DFT results

Hf$_4$CoAg (P4/mmm) by r2SCAN -> lowest zone-center optical phonon frequency (negative if imaginary) 57.35 cm⁻¹
CrPt$_2$ (Immm) by r2SCAN (remark: not the ground state; doubtful) -> lowest zone-center optical phonon frequency (negative if imaginary) 107.8 cm⁻¹